| Compound | Symmetry | Case | Method | Remark | Result |
|---|---|---|---|---|---|
| MnVO4 | Cmcm | - | r2SCAN+U | - | volume 11.8 Å³ per atom |
| Hf6Fe5Cu | Immm | (101) face | r2SCAN meta-GGA | - | surface energy 2.40 J/m² |
| Ba2CaP2 | P21/c | - | r2SCAN+rVV10 | - | bulk modulus 36 GPa |
| CaZr(BO3)2 | R-3 | - | r2SCAN meta-GGA | - | shear modulus 59 GPa; Young's modulus 152 GPa |
| orthorhombic thulium cobaltite | - | - | r2SCAN+U | - | shear modulus 117 GPa; Young's modulus 301 GPa |
| La4Ni3Sn4 | R3 | - | linear response in r2SCAN | - | electron-phonon coupling λ in r2SCAN 0.93 |
| TmNiSn | Pnma | - | r2SCAN meta-GGA | - | volume 19.5 Å³ per atom |
| Pt11In5 | P2/m | (012) face | r2SCAN meta-GGA | - | surface energy 1.53 J/m² |
| LaRhHg | Cmcm | (111) face | r2SCAN meta-GGA | - | surface energy 0.79 J/m² |
| NaPd3H2 | Cmmm | - | r2SCAN, harmonic | - | lowest optical phonon at Γ (negative if imaginary) by r2SCAN -54 cm⁻¹; highest phonon at Γ without the LO shift by r2SCAN 937 cm⁻¹; lowest phonon among the waves that double the cell (negative if imaginary) by r2SCAN -110 cm⁻¹; most imaginary phonon (negative, or 0 if there is none) by r2SCAN -110 cm⁻¹; top of the phonon spectrum by r2SCAN 974 cm⁻¹ |
| ScSb5O9 | Cm | - | HSE06 hybrid DFT | - | calculated least direct gap 3.57 eV |
| niccolite (nickel arsenide) | - | (11-20) face, no spin | r2SCAN meta-GGA | - | work function 4.96 eV |
| HfV2O6 | P4_2/mnm | - | r2SCAN+U | - | magnetic moment 0.22 μB per atom |
| NaAgCdSe2 | P3m1 | - | AFQMC on the volume (with the RPA's size correction) | - | volume by AFQMC 23.83 Å³ per atom; correction by AFQMC to the volume -1.5 % |
| Rb2AsCl5 | I4mm | (312) face | r2SCAN+rVV10 | - | surface energy 0.21 J/m² |
| Ca3LaSb3 | P2_13 | (211) face | r2SCAN+rVV10 | may be polar | surface energy 0.91 J/m² |
| Zr5Ru19P12 | P-62m | - | r2SCAN meta-GGA | - | magnetic moment 0.00 μB per atom |
| Mg3Zn | P6_3/mmc | - | r2SCAN meta-GGA | - | volume 19.6 Å³ per atom |
| Gd4CoCd | F-43m | double counting: fixed, bands: pbesol, kelvin: 600 | PBEsol+DMFT at 600 K with a fixed double counting, paramagnetic | - | paramagnet's gap by DMFT 0.0 eV; mass enhancement by DMFT 1.03; electronic heat capacity coefficient γ by DMFT, per formula unit 11.3 mJ/(mol K²); paramagnet's largest lasting local moment along one axis by DMFT 0.07 μB; largest instantaneous local moment along one axis by DMFT 1.43 μB |
| PbAl2Sb2O7 | R32 | - | AFQMC on cohesion (against r2SCAN) | - | correction by AFQMC to the cohesive energy 0.03 eV per atom |
| Y3Zn2Ga9 | Immm | - | r2SCAN meta-GGA | - | volume 18.4 Å³ per atom |
| ScCo3SiC | P6/mmm | - | HSE06 hybrid DFT | - | bulk modulus in HSE06 236 GPa; shear modulus in HSE06 135.5 GPa; Young's modulus in HSE06 341 GPa |
| Hf5CuBi3 | P6_3/mcm | (10-10) face | r2SCAN meta-GGA | - | surface energy 0.95 J/m² |
| monoclinic GaTe | C2/m | - | r2SCAN+rVV10 | - | magnetic moment 0.00 μB per atom |